DFT results

Within TASK on r2SCAN+rVV10 geometries, γ-InSe (R3m) doped with Si on 2% of the In sites (3.4×10²⁰ cm⁻³) (bulk, neutral dopants in a periodic supercell, site with 3 Se and 1 In neighbors below the layer midplane (along z), pristine r2SCAN+rVV10 lattice constants, 3m site symmetry, SOC neglected) (remark: the same calculation in HSE06 missed its lab check; another form is close in energy, and other methods may prefer it; the sampled k-points may miss some valleys) is found to have an optical (conductivity) effective mass of electrons of 0.387 m_e and an unscreened free-carrier plasma energy of 1.10 eV.

Br_S-doped HfS2 (P-3m1) at 2.08% site fraction, 6.2×10²⁰ Br/cm³ (layered bulk, neutral dopants in a periodic supercell, undoped r2SCAN+rVV10 lattice parameters, without SOC) was studied in LAK on r2SCAN+rVV10 geometries (remark: the same calculation in HSE06 missed its lab check), where its optical (conductivity) effective mass of electrons equals 0.756 m_e and its unscreened free-carrier plasma energy equals 1.06 eV.